DFT results

Q: What does GAM give for Au3InBiSb [Amm2, orthorhombic] (remark: doubtful: it includes the strain energy of another functional's geometry)?
A: The energy of mixing from Au3InBi2 and Au3InSb2 in the Cmcm structure is 1.736 meV/atom.